r2SCAN run on tetragonal Ba2CuO2(BO3) (I-42m) finished: magnetic moment = 0.11 μB/atom
derived from DFT (r²SCAN) run on RbLi(NO3)2 (P21) finished: r²SCAN bandgap before the G₀W₀ correction = 3.79 eV
r2SCAN run on trigonal Li3LaAs2 (P-3m1) finished: crystal density = 4.44 g/cm³, energy relative to the most stable decomposition products = -19 meV atom⁻¹, E_coh = 3.58 eV atom⁻¹
r²SCAN with independent particles and HSE06's gap run on monoclinic Sr2Bi3RuO12 (C2), gap: HSE06, wavelength: 589, thickness: 500 finished: difference in optical absorption threshold between polarizations = 0.54 eV, abs. coeff. (589 nm) = 0.00 per μm, photovoltaic efficiency limit for an absorber thickness of 500 nm = 15.1 %, ion-clamped dielectric constant within the independent-particle approximation (IPA) = 4.75
r2SCAN run on Sc2NbO5 (P21), no spin finished: atomic volume = 13.1 Å³/atom
r²SCAN+rVV10 run on monoclinic phosphoric anhydride (P21/m) finished: magnetic moment = 0.00 μB/atom
r2SCAN run on orthorhombic TaRhCu (Pnma), (203) surface plane finished: work function = 4.65 eV
r2SCAN run on tetragonal zinc titanium nitride (P-4m2), no spin finished: crystal density = 4.92 g/cm³, E_coh = 4.98 eV atom⁻¹